DFT results

When VMo$_3$N$_4$ (No. 187) (shear strain of +3.6% between the [0001] and [1-100] directions) is calculated with LDA, the electronic DOS in a window of about ±0.2 eV centered on the Fermi energy is 0.374 states/eV per atom.